First-principles data

r²SCAN run on GB diffusion of S in the Σ5 (210)[001] symmetric tilt GB of fcc Ag (remark: this method missed its lab check) finished: diffusion barrier of the S interstitial or interstitialcy along [1-20] = 0.36 eV